Computed values

formula; symmetry; theory; theoretical bandgap [eV]
cesium rubidium potassium bromide (Cs2Rb3KBr6); C2/m; HSE06; 5.5
lead indium chromium chloride (PbInCrCl6); P312; HSE06; 2.3
TiCs2Br2F4; I4/mmm; HSE06; 4.1
perovskite RhSrO3; Pnma; HSE06; 0.4
thallium bismuth scandium sulfide (Tl3Bi2ScS6); C2/m; HSE06; 1.4
C20H20N2NiO10; P-1; HSE06; 3.7
CaV2P2O8; C2/c; HSE06; 3.0
potassium protactinium sulfide (K2Pa2S5); Cmce; HSE06; 0.7
Ba4Mn3AmO12; R-3m; HSE06; 2.9
gold germanide (Au4Ge); Cmmm; r2SCAN; 0.0
intermetallic NbVW4; P4/mmm; r2SCAN; 0.0
CuCr(PO4)2; P21/m; HSE06; 0.7
intermetallic Sc2RhAl8; P4/mmm; r2SCAN; 0.0
CaNiMoO9P2; Pnma; HSE06; 2.1
NH4CaBr3; P2_1; HSE06; 5.7
lithium thallium oxide (LiTl3O4); I-42m; r2SCAN; 0.2